Computed values

Task: estimate the DFT-PBEsol result for rhombohedral InSc2AlO6 in R3, No. 146 ((0001) in-plane biaxial strain of +1.5%) (remark: doubtful: it includes the strain energy of another functional's geometry).
Answer: strain-induced change in total energy -1.363 meV per atom

Q: What does DFT-PBEsol give for a sheet of Sn2Ge2P2IBr?
A: The m_h* (harmonic average over directions) is 0.501 m_e.